Computed values

compound & symmetry & functional & net spin moment [μB per atom] \\
\hline
CsHSe & R3m & r²SCAN+rVV10 & 0.00 \\